* ThSnS (P4/nmm): r2SCAN+rVV10 calculated density 8.60 g/cm³, E_hull (compound itself excluded from the hull) -60 meV atom⁻¹, cohesion energy 5.84 eV per atom, DOS at the Fermi level 0.34 per eV per atom